Task: estimate the r2SCAN result for Cr4AlAuS8 in F-43m.
Answer: largest spin moment within a sphere 2.74 μB and best other order less best altermagnet -46 meV per magnetic atom